In experiments on Mg2Cu (Fddd), a = 5.29, c = 18.33 Å (on the paper's own axes). r2SCAN+rVV10 predicts that Mg2Cu intermetallic (space group Fddd, no. 70) has a cell length a of 5.207 Å, a unit cell dimension b of 8.934 Å and a unit-cell parameter c of 18.158 Å.